rev-vdW-DF2 gives the band of the Hf-O stretch of O bonded to two Hf and Ru (mixed with the skeletal bend at Hf bonded to six O; one mode per cell) at the reacting site after the step O-H* + Ru(EtCp)(dmpd) → O-Ru(EtCp)* + Hdmpd (dmpd = 2,4-dimethylpentadienyl) on OH-covered monoclinic HfO2(-111) (2.3 terminal OH nm⁻², 2.3 bridging OH nm⁻²) (simulation cell of 1.3 nm²) (remark: not checked against measurements; the product may have lower forms; less sure, as it couples to atoms that were held) a per-cell infrared absorption intensity for light polarized normal to the surface of 51 km/mol. rev-vdW-DF2 gives the band of the antisymmetric Ga-N stretch of N bonded to three Ga and Hf (the 2nd highest in wavenumber of 3 such; 2 modes per cell) at the reacting site after the step Hf(NMe2)4 → Hf(NMe2)3* + NMe2* on uncovered GaN(10-10) (simulation cell of 1.0 nm²) (remark: not checked against measurements; the product may have lower forms) a per-cell infrared absorption intensity for light polarized normal to the surface of 7.7 km/mol. r2SCAN+rVV10 gives the band of the Si-O stretch of OH bonded to Si (mixed with the bend of OH bonded to Si; motion of the slab's own bonds; the higher in wavenumber of 2 such; one mode per cell) at the reacting site before the step O-SiMe3* + ZrCp(NMe2)3 → O-Zr(C5H5)(NMe2)2* + SiMe3(NMe2) (earlier: SiMe3(NMe2) binds at O-H and loses NMe2 as HNMe2) on α-cristobalite SiO2(101) with 4.9 single silanols per nm² (1.6 nm² cell) (remark: not checked against measurements) a per-cell infrared absorption intensity for light polarized normal to the surface of 2.4 km/mol. PBEsol gives the band of the bend of CH bonded to two C and Ru (the 2nd highest in wavenumber of 7 such; one mode per cell) at the reacting site after the step Ru(chd)(CO)3 → Ru(chd)(CO)2* + CO (chd = 1,3-cyclohexadiene) on surface-hydroxylated α-Al2O3(0001) with bridge-bonded OH at an areal density of 15.3 nm⁻² (simulation cell of 1.4 nm²) (remark: not checked against measurements; the product may have lower forms) a per-cell infrared absorption intensity for light polarized normal to the surface of 1.1 km/mol. PBEsol gives the band of the twist of NH2 bonded to Al and Hf (mixed with the bend of NH bonded to three Al; wag of NH2 bonded to Al and Hf; one mode per cell) at the reacting site after the step N-H* + HfCl4 → N-HfCl3* + HCl on AlN(10-10) surface with each top-layer Al capped by one NH2 and each top-layer N by one H (simulation cell of 0.9 nm²) (remark: not checked against measurements; the product may have lower forms) a per-cell infrared absorption intensity for light polarized normal to the surface of 50 km/mol. rev-vdW-DF2 gives the band of the rock of CH3 bonded to C (2 modes per cell) at the reacting site before the step Et* + H* → C2H6 (earlier: C2H6 dissociates at a bond to H) on pristine Ru(0001) (simulation cell of 1.0 nm²) (remark: not checked against measurements) a per-cell infrared absorption intensity for light polarized normal to the surface of 0.6 km/mol. PBEsol gives the band of the Ga-C stretch of CH3 bonded to Ga (one mode per cell) at the reacting site before the step AlMe2* → AlMe* + Me* (earlier: AlMe3 monomer dissociates at its bond to Me) on adsorbate-free amorphous InGaZnO4 (simulation cell of 1.2 nm²) (remark: not checked against measurements; one small patch, and a learned potential made the glass; rough, from few k-points) an in-plane IR intensity per cell (x + y) of 15 km/mol. rev-vdW-DF2 gives the band of the rock of CH3 bonded to N (mixed with the antisymmetric deformation of CH3 bonded to N; the highest in wavenumber of 3 such; one mode per cell) at the reacting site after the step N-H* + Mo(NtBu)2(NMe2)2 → N-Mo(NtBu)2(NMe2)* + HNMe2 on β-Si3N4(0001) surface terminated with 6.0 NH2 and 6.0 NH per nm² (simulation cell of 1.5 nm²) (remark: not checked against measurements; the product may have lower forms) a per-cell infrared absorption intensity for light polarized normal to the surface of 0.0 km/mol. rev-vdW-DF2 predicts that the band of the symmetric C-H stretch of CH3 bonded to three Mo (one mode per cell) at the reacting site after the step OMe* → O* + CH3* (earlier: OMe is adsorbed alone) on pristine Mo(110) (simulation cell of 1.1 nm²) (remark: not checked against measurements; the product may have lower forms) has a per-cell infrared absorption intensity for light polarized normal to the surface of 0.2 km/mol. PBEsol gives the band of the symmetric Si-H stretch of SiH3 bonded to Si (one mode per cell) at the reacting site after the step Si2H6(g) → SiH3* + SiH3* (at two bonded surface atoms (bare Si and bare Ge)) on otherwise H-terminated Si(110) (simulation cell of 1.3 nm²) (remark: not checked against measurements; the product may have lower forms; rough, from few k-points) an in-plane IR intensity per cell (x + y) of 30 km/mol. rev-vdW-DF2 gives the band of the antisymmetric Hf-Cl stretch of Cl bonded to Hf (mixed with the motion of the slab's own bonds; 2 modes per cell) at the reacting site after the step O-H* + HfCl4 → O-HfCl3* + HCl on Si0.5Ge0.5(100) bearing OH at the Si end and H at the Ge end of each dimer, zigzagging along the dimer row (simulation cell of 1.2 nm²) (remark: not checked against measurements; one random arrangement of the alloy; the product may have lower forms; less sure, as it couples to atoms that were held) a per-cell infrared absorption intensity for light polarized normal to the surface of 20 km/mol. PBEsol gives the band of the symmetric Si-C stretch of CH3 bonded to Si (one mode per cell) at the reacting site after the step SiMe3(NMe2) → SiMe3* + NMe2* on uncovered GaAs(110) (simulation cell of 1.4 nm²) (remark: not checked against measurements; the product may have lower forms) a per-cell infrared absorption intensity for light polarized normal to the surface of 3.4 km/mol. r2SCAN+rVV10 gives the band of the O-H stretch of OH bonded to two Zr (4 modes per cell) at the reacting site before the step O-H* + HfCl4 → O-HfCl3* + HCl on hydroxylated m-ZrO2(001) with 7.5 bridging OH/nm² (simulation cell of 1.1 nm²) (remark: not checked against measurements) a per-cell infrared absorption intensity for light polarized normal to the surface of 42 km/mol. PBEsol predicts that the band of the umbrella of GeH3 bonded to Ge (2 modes per cell) at the reacting site after the step Ge2H6(g) → GeH3* + GeH3* (at the two atoms of one dimer (bare Ge and bare Ge)) on otherwise H-covered Ge(001)-2×1 (2.6 nm² cell) (remark: not checked against measurements; the product may have lower forms) has a per-cell infrared absorption intensity for light polarized normal to the surface of 160 km/mol. PBEsol predicts that the band of the antisymmetric Sn-O stretch of O bonded to Hf and three Sn (the lower in wavenumber of 2 such; one mode per cell) at the reacting site after the step HfCl4 → HfCl3* + Cl* on bare rutile SnO2(110) (1.3 nm² cell) (remark: not checked against measurements; the product may have lower forms; less sure, as it couples to atoms that were held; rough, from few k-points) has an in-plane IR intensity per cell (x + y) of 500 km/mol. r2SCAN+rVV10 gives the band of the skeletal bend at C bonded to three Ir and O (mixed with the antisymmetric Ir-C stretch of C bonded to three Ir and O; skeletal bend at Ir bonded to C and 9 Ir; one mode per cell) at the reacting site after the step CoCp(CO)2 → Co(C5H5)(CO)* + CO* on pristine Ir(111) (simulation cell of 1.0 nm²) (remark: not checked against measurements; the product may have lower forms) a per-cell infrared absorption intensity for light polarized normal to the surface of 0.2 km/mol. PBEsol gives the band of the antisymmetric C-H stretch of CH3 bonded to C (the highest in wavenumber of 3 such; 2 modes per cell) at the reacting site after the step ZnEt2 → ZnEt* + Et* on pristine Rh(111) (simulation cell of 1.0 nm²) (remark: not checked against measurements; the product may have lower forms) a per-cell infrared absorption intensity for light polarized normal to the surface of 3.5 km/mol. PBEsol gives the band of the O-H stretch of hydrogen-bonded OH bonded to Hf and two La (one mode per cell) at the reacting site after the step O-H* + HfCl4 → O-HfCl3* + HCl on hydroxylated hexagonal La2O3(0001) surface with 10.0 OH/nm² (simulation cell of 1.2 nm²) (remark: not checked against measurements; one of several forms of this termination; the product may have lower forms) a per-cell infrared absorption intensity for light polarized normal to the surface of 3.0 km/mol. PBEsol predicts that the band of the symmetric Si-C stretch of CH3 bonded to Si (one mode per cell) at the reacting site after the step SiMe3(NMe2) → SiMe3* + NMe2* on uncovered InAs(110) (simulation cell of 1.6 nm²) (remark: not checked against measurements; the product may have lower forms; rough, from few k-points) has an in-plane IR intensity per cell (x + y) of 32 km/mol.